Computed values

With r2SCAN, we obtain for Ti4AgIn5 (space group P4/mmm) a resistivity × MFP, worst axis of 66.8 ×10⁻¹⁶ Ω m².

Calculations on Th2Ru2Tl (space group Cmmm) with r2SCAN yield a resistivity × MFP, worst axis of 27.3 ×10⁻¹⁶ Ω m².

Calculations on Sc3Zn9Ga2 (space group Immm) with r2SCAN yield a resistivity × MFP, worst axis of 19.7 ×10⁻¹⁶ Ω m².

Calculations on MgTi4Zn5 (space group P4/mmm) with r2SCAN yield a resistivity × MFP, worst axis of 45.9 ×10⁻¹⁶ Ω m².

With r2SCAN, we obtain for Ru2AlGe (space group P4/mmm) a resistivity × MFP, worst axis of 10.6 ×10⁻¹⁶ Ω m².

With r2SCAN, we obtain for Ag4GaAl3 (space group C2/m) a resistivity × MFP, worst axis of 14.0 ×10⁻¹⁶ Ω m².

With r2SCAN, we obtain for Mg5Sn3 (space group Cmmm) a resistivity × MFP, worst axis of 26.7 ×10⁻¹⁶ Ω m².

Calculations on LuNi2B2C (space group I4/mmm) with r2SCAN yield a resistivity × MFP, worst axis of 10.2 ×10⁻¹⁶ Ω m².

Calculations on CoRh2Ir (space group Cm) with r2SCAN yield a resistivity × MFP, worst axis of 13.5 ×10⁻¹⁶ Ω m².

With r2SCAN+rVV10, we obtain for La6NSe3S2 (space group C2/m) a resistivity × MFP, worst axis of 39.2 ×10⁻¹⁶ Ω m².

Calculations on Ti4Cu3Ga2 (space group C2/m) with r2SCAN yield a resistivity × MFP, worst axis of 48.8 ×10⁻¹⁶ Ω m².

With r2SCAN+rVV10, we obtain for La2PtSe (space group P63/mmc) a resistivity × MFP, worst axis of 258 ×10⁻¹⁶ Ω m².